Computed values

With RPBE//r2SCAN+rVV10, we obtain for the reaction GaCl3* + NH3(g) → GaCl3(NH3)* at a top Ga atom (originally bonded to 3 O) on clean β-Ga2O3(010) (1.37 nm² cell) (remark: not checked against measurements; a state may be metastable; the surface is metastable, as it has a lower form) a reaction energy of ligand uptake of -0.55 eV. With PBE0-D3(BJ)//ωB97X-D3(BJ), we obtain for the gas-phase dissociative electron attachment e⁻ + YCl2(NHMe) → YCl2⁻ + NHMe (remark: not checked against measurements) a thermodynamic energy threshold E_thr at 0 K of 2.52 eV. With GGA-PBEsol, we obtain for the band of the antisymmetric N-H stretch of NH2 bonded to Hf and Si (mixed with the N-H stretch of weakly hydrogen-bonded NH bonded to two Si; one mode per cell) at the reacting site after the step N-H* + Hf(NEtMe)4 → N-Hf(NEtMe)3* + HNEtMe on β-Si3N4(0001) with 6.0 NH2 and 6.0 NH per nm² (1.5 nm² cell) (remark: not checked against measurements; the product may have lower forms; rough, from few k-points) an IR intensity per cell summed over both in-plane directions of 60 km/mol. Calculations on the gas-phase dissociation Ni(CO)3(SMe2) → Ni(CO)2(SMe2) + CO with r2SCAN-D4//ωB97X-D3(BJ) (remark: not checked against measurements) yield a BDE(0 K) of 1.38 eV. With BEEF-vdW on rev-vdW-DF2 geometries, we obtain for an ordered monolayer of the phosphonic acid C12H11O3P (R-PO(OH)2 → RPO3H* + ½ H2, R = biphenyl-4-yl) on bare W(110) surface (3.54 molecules per nm², 1 per cell) (remark: not checked against measurements) an energy change per molecule on reaction of the gas with the uncoated surface (negative if energy is released) of -2.79 eV and a bare-substrate work function of 5.05 eV. Calculations on the gas-phase reaction CH3CH2SH + cyclo[OSiH2OSiH2OSiH2] → CH3CH2SSiH2OSiH2OSiH2OH (second reactant: a molecular model of a siloxane ring of three Si; surface modeled: silica) with ωB97X-D3(BJ) yield an entropy of the singlet transition state relative to the separated reactants at 298 K and 1 bar of -174.2 J/(mol K) and a zero-point energy correction to the activation enthalpy from separated reactants (singlet pathway) of 0.1 kJ/mol. Calculations on P_O in rock-salt MgO (charge -1, no free-carrier scattering, 1e20 defects/cm³) with PBEsol (partly with r2SCAN force constants) + T-matrix and Boltzmann transport (remark: the same calculation in r2SCAN missed its lab check on dopants that give free carriers) yield an average mass-only phonon-defect scattering rate at 2 THz of 0.037 ns⁻¹, an average mass-only phonon-defect scattering rate at 3 THz of 0.20 ns⁻¹, an average mass-only phonon-defect scattering rate at 4 THz of 0.67 ns⁻¹, an average mass-only phonon-defect scattering rate at 6 THz of 4.4 ns⁻¹, an average mass-only phonon-defect scattering rate at 8 THz of 10 ns⁻¹ and an average mass-only phonon-defect scattering rate at 12 THz of 20 ns⁻¹. Calculations on the reaction Mo(N(CH3)2)2* → Mo(N(CH3)2)* + N(CH3)2* on Si-terminated Mo3Si(110) with RPBE//rev-vdW-DF2 yield an activation barrier relative to the adsorbed reactant of 0.30 eV. With ωB97M-V//ωB97X-D3(BJ), we obtain for the gas-phase dissociation Ni(OAc)⁺ → Ni⁺ + OAc (remark: not checked against measurements) a dissociation energy D_0 of 3.69 eV. With transition-state theory on r2SCAN+rVV10 (no better than guessing on published processes), we obtain for the initial uptake of bis(tert-butylimido)bis(dimethylamido)molybdenum after the inhibitor (dimethylamino)trimethylsilane (100 Pa; a full layer wherever it stays) on pristine TiN(100) against an amorphous SiO2 surface carrying 4.1 OH groups per nm² (precursor at 10 Pa) (remark: this method missed its lab check on sticking probabilities; first steps on ideal surfaces, not a film's selectivity; one patch of a glass that a learned potential made; the slab has a lower form; this approach missed its lab check on selectivity; uptake on SiO2 is rough; uptake on TiN(100) may be too high) a decades of uptake selectivity, TiN(100) over SiO2, at 150 °C of 30.5 and a decades of uptake selectivity, TiN(100) over SiO2, at 250 °C of 27.0. Calculations on La3Ni3Zn (Cmcm) (r2SCAN structure, axes a < b < c) with LAK yield a G/A (ballistic) across (111) of 0.419 ×10¹⁵ S/m². With PBE0-D3(BJ)//ωB97X-D3(BJ), we obtain for gaseous W(CO)2(NH3)⁺ (quartet, cation of: amminedicarbonyltungsten) an electronic spin-state splitting E_doublet − E_quartet of 0.24 eV. With HSE, we obtain for Fe_Ti in rutile TiO2 (P42/mnm) (charge 0, spin 2, about D2h symmetry, nucleus: O with 1 Fe at 1.87 Å and 2 Ti at 1.94 to 2.07 Å, 1.87 Å from the atom with the most spin, mean of 4 alike) an oxygen-17 hyperfine interaction tensor eigenvalue closest to zero of 1.71 MHz, a ¹⁷O principal hyperfine coupling constant (middle by magnitude) of -6.13 MHz, a largest-magnitude principal value of the ¹⁷O hyperfine tensor of -10.6 MHz and a core-polarisation term of the isotropic ¹⁷O HFCC of 1.10 MHz. With optB88-vdW//rev-vdW-DF2, we obtain for SiCl3CH2CHCH2 adsorbed on Si-terminated PtSi(011) (axes b < a < c) (remark: the same calculation in rev-vdW-DF2 missed its lab check) an adsorption energy E_ads (negative = bound) of -1.84 eV and a formation energy with CH4(g), SiH4(g), HCl(g) and H2(g) as reference species of -1.53 eV. Calculations on a Ga atom (neighbours O at 1.83, 1.84, 1.89 and 1.94 Å; nearest metal Ga at 2.95 Å; 4.51 Å from the defect) at an O vacancy (charge +1; the missing O was bonded to 2 In and 1 Zn; nearest metals In at 1.9 Å, In at 2.2 Å, Zn at 2.5 Å, Ga at 3.4 Å and Ga at 3.6 Å) in amorphous InGaZnO4 with HSE06 on r2SCAN geometries (remark: not checked against measurements; a learned potential made the glass; this method's Ga and In couplings were 30 to 70% too small in two measured radicals; the isotropic part lacks core polarization; this form is never the stable one in HSE06) yield a ⁶⁹Ga isotropic hyperfine coupling constant of 44.7 MHz, a gallium-69 principal hyperfine value of least magnitude of 40.1 MHz, a ⁶⁹Ga hyperfine principal value (intermediate in magnitude) of 40.5 MHz and a largest-magnitude principal component of the gallium-69 hyperfine interaction of 53.5 MHz. Calculations on AlFI* dissociation to AlI* + F* on the RhAl(110) surface exposing both Al and Rh with harmonic transition-state theory on optB88-vdW//rev-vdW-DF2 (remark: the same calculation in rev-vdW-DF2 missed its lab check on barriers; a pose with a barely broken bond is lower) yield a log10 of the forward rate constant in s⁻¹ at 200 °C of 3.3, a log10 of the forward rate constant in s⁻¹ at 300 °C of 4.9 and a log10 of the forward rate constant in s⁻¹ at 400 °C of 6.0.